DFT results

compound & symmetry & system & method & remark & surface formation energy [J/m2] \\
\hline
(100)-oriented BiIrSb surface & P21/c, #14 & 18.3 Å film & r2SCAN+SOC & doubtful: it includes the strain energy of another functional's geometry & 0.83 \\
(100)-oriented TaInO3 surface & C2/m, #12 & 9.5 Å film & HISS & doubtful: it includes the strain energy of another functional's geometry & 0.91 \\
(001)-oriented Mo8WTa2 surface & C2/m, #12 & 6.8 Å film & MACE-MPA-0 (machine-learned potential) & - & 3.36 \\
(0001)-oriented Ag3AuPt2 surface & P-3m1, #164 & 14.1 Å film & vdW-DF-cx & doubtful: it includes the strain energy of another functional's geometry & 1.46 \\